Calculations on Mg<sub>2</sub>PtAl<sub>6</sub> (space group No. 164) with r2SCAN yield a nearest neighbours (Pt–Al) of 2.58 Å and a nearest neighbours (Mg–Al) of 3.02 Å.
With r2SCAN, we obtain for Ca<sub>2</sub>CrH<sub>6</sub> (space group No. 225) a nearest neighbours (Cr–H) of 1.71 Å and a nearest neighbours (Ca–H) of 2.54 Å.
Calculations on Ti4Rh5Al (space group P4/mmm) with r2SCAN yield a nearest neighbours (Rh–Al) of 2.60 Å and a nearest neighbours (Ti–Rh) of 2.67 Å.
With r2SCAN, we obtain for BiSc<sub>2</sub>OsO<sub>8</sub> (space group No. 65) a nearest neighbours (Os–O) of 1.89 Å, a nearest neighbours (Sc–O) of 2.04 Å and a nearest neighbours (Bi–O) of 2.12 Å.
Calculations on Ag<sub>3</sub>PbF<sub>7</sub> (space group No. 8) with r2SCAN yield a nearest neighbours (Pb–F) of 2.12 Å and a nearest neighbours (Ag–F) of 2.29 Å.
With r2SCAN, we obtain for SrLaRhO<sub>4</sub> (space group No. 107) a nearest neighbours (Rh–O) of 1.99 Å, a nearest neighbours (La–O) of 2.32 Å and a nearest neighbours (Sr–O) of 2.42 Å.
With r2SCAN+U+rVV10, we obtain for CsCoCrCl<sub>6</sub> (space group No. 5) a nearest neighbours (Cr–Cl) of 2.36 Å, a nearest neighbours (Co–Cl) of 2.44 Å and a nearest neighbours (Cs–Cl) of 3.41 Å.
With r2SCAN, we obtain for Ca<sub>3</sub>Pd<sub>4</sub>In<sub>2</sub> (space group No. 12) a nearest neighbours (Pd–In) of 2.68 Å and a nearest neighbours (Ca–Pd) of 2.96 Å.
With r2SCAN, we obtain for Y<sub>2</sub>BiH<sub>3</sub> (space group No. 12) a nearest neighbours (Y–H) of 2.13 Å, a nearest neighbours (H–H) of 2.17 Å and a nearest neighbours (Y–Bi) of 3.15 Å.
With r2SCAN, we obtain for SrPd<sub>4</sub>Pt<sub>2</sub> (space group No. 139) a nearest neighbours (Pt–Pt) of 2.66 Å, a nearest neighbours (Pd–Pd) of 2.73 Å and a nearest neighbours (Sr–Pd) of 2.87 Å.
Calculations on Hf2ZrMn (space group Cmcm) with r2SCAN yield a nearest neighbours (Hf–Mn) of 2.78 Å and a nearest neighbours (Zr–Mn) of 2.90 Å.
With r2SCAN, we obtain for CaPt2In (space group P63/mmc) a nearest neighbours (Pt–In) of 2.75 Å and a nearest neighbours (Ca–Pt) of 3.02 Å.